First-principles data

| Crystal | Space group | Theory | Average S-site bond length (6 nearest neighbors) [angstrom] |
|---|---|---|---|
| Sn4PbS5 | C2/m | r2SCAN | 2.922 |